Computed values

DFT-PBE run on Li2Mn13Ge5 [R3m] finished: D_calc = 7.49 g/cm3, decomposition energy (negative if stable) = 35 meV/atom, atomisation energy per atom = 3.72 eV atom⁻¹, DOS at the Fermi level = 0.62 per eV per atom
r²SCAN+U+V (U and V by linear response) run on NiMnI2 [P3m1], element: Mn finished: largest atomic magnetic moment from r²SCAN+U+V = 4.37 μ_B
DFT (r2SCAN) run on Ti2CrB6 [P6/mmm] finished: largest atomic magnetic moment = 2.00 μ_B, magnetization = 0.32 T, magnitude of the spin polarization at the Fermi level = 33 %, energy of the lowest non-ferromagnetic order relative to the ferromagnetic state = 89 meV per magnetic atom
DFT (r2SCAN) run on K3Ir2O7 [I4/mmm] finished: bulk modulus B = 97 GPa
DFT (r2SCAN) run on NbPdP [Pnma] finished: shear modulus = 60 GPa, Young's modulus (Y) = 162 GPa
vdW-DF3-opt2 run on TlIrOCl4 [C2/m] finished: exfoliation energy per unit area = 18.7 meV/Å², monolayer ionization potential = 6.86 eV, total magnetic moment per area of an isolated single layer = 0 μB per nm², calculated bulk-to-monolayer band-gap widening = 0.00 eV, vacuum-level shift from one side of a freestanding layer to the other = 0.00 eV
DFT (r2SCAN) run on LaLuF6 [Pmc2_1] finished: E_f = -4.41 eV atom⁻¹
DFT (r2SCAN) run on sodium magnesium hydride (NaMgH3) [R-3c] finished: net magnetic moment μ = 0.00 μB per atom